Simulation summary

Task: estimate the r²SCAN-D4//ωB97X-D3(BJ) result for the gas-phase dissociative electron attachment e⁻ + Ta(NtBu)(NEt2)3 → Ta(NEt2)3⁻ + NtBu (remark: not checked against measurements; the double hybrid and the other functionals disagree).
Answer: E_th (thermochemical, 0 K) 6.15 eV

Q: What does r²SCAN-D4//ωB97X-D3(BJ) give for the formation of the CoClBr⁺/Br⁻ ion pair in electron collisions with free CoClBr2 molecules (remark: not checked against measurements)?
A: The E_th (thermochemical, 0 K) is 8.47 eV.

Task: estimate the B2GP-PLYP-D3(BJ)//ωB97X-D3(BJ) result for the gas-phase dissociative ionization e⁻ + SnMe2(NMe2) → SnMe(NMe2)⁺ + CH3 + 2 e⁻ (remark: not checked against measurements).
Answer: E_th (thermochemical, 0 K) 8.63 eV

Q: What does r²SCAN-D4//ωB97X-D3(BJ) give for dissociative electron attachment to gas-phase TaCl5(C2H4) yielding TaCl4(C2H4)⁻ + Cl (remark: not checked against measurements)?
A: The E_th (thermochemical, 0 K) is 0.40 eV.

Task: estimate the B2GP-PLYP-D3(BJ)//ωB97X-D3(BJ) result for the gas-phase dissociative ionization e⁻ + CF3O → CF3 + O⁺ + 2 e⁻ (parent molecule: trifluoromethoxy radical) (remark: not checked against measurements).
Answer: E_th (thermochemical, 0 K) 17.70 eV

Task: estimate the B2GP-PLYP-D3(BJ)//ωB97X-D3(BJ) result for the gas-phase dissociative ionization e⁻ + GaH(NMe2) → GaH + NMe2⁺ + 2 e⁻ (remark: not checked against measurements; a ground state's spin is unsure; the ion is taken intact, though it has a lower isomer).
Answer: E_th (thermochemical, 0 K) 10.55 eV

Q: What does B2GP-PLYP-D3(BJ)//ωB97X-D3(BJ) give for dissociative electron attachment to gas-phase TaF3 yielding TaF2⁻ + F (remark: not checked against measurements; a ground state's spin is unsure)?
A: The E_th (thermochemical, 0 K) is 5.22 eV.

Task: estimate the r²SCAN-D4//ωB97X-D3(BJ) result for the gas-phase dissociative electron attachment e⁻ + Hf(SiMe3)Cl3 → Hf(SiMe3)Cl2⁻ + Cl (remark: not checked against measurements; a ground state's spin is unsure).
Answer: E_th (thermochemical, 0 K) 4.36 eV